First-principles data

* reaction Mo(C6H6)2* → Mo(cyclo[CCHCHCHCHCH])(C6H6)* + H* on Mo(110) precovered with 9.1 NH per nm², slab area 1.75 × 10⁻¹⁴ cm² per cell: optB88-vdW//rev-vdW-DF2 (remark: the same calculation in rev-vdW-DF2 missed its lab check on clean surfaces' barriers; the barrier may be too high, as the path starts above the reactants' lowest state; the layer rearranges into a higher form than its reference, and a lower one may exist) energy of the transition state less that on the clean surface, both relative to the gas 0.84 eV